Simulation summary

CuSb2 (Pnnm); HSE06 hybrid DFT; computed E$_{gap}$ 0.00 eV
Ba2TiSnO6 (Fm-3m); AM05; mean atomic volume 13.5 Å^3/atom
orthorhombic PdSi, (001) biaxial strain, ε = -2%; r2SCAN meta-GGA (remark: without LO-TO splitting); maximum zone-center phonon frequency (no LO-TO splitting) 390 cm⁻¹
Fr2RbH3 (I4/mmm), -2% biaxial strain in the (100) plane; r2SCAN meta-GGA; lowest Γ-point phonon frequency excluding acoustic modes (imaginary reported as negative) 21.66 cm⁻¹; direction-averaged optical dielectric constant 3.078; static refractive index n(0) averaged over directions 1.754